Formula & Symmetry & Theory & Mean Bader charge (Sc) [e] & Mean Bader charge (Rh) [e] & Mean Bader charge (Ga) [e] & Mean Bader charge (Ge) [e] \\
\hline
Sc$_3$RhGa$_3$Ge$_2$ & P-62m & r²SCAN & 1.52 & -1.42 & -0.03 & -1.53 \\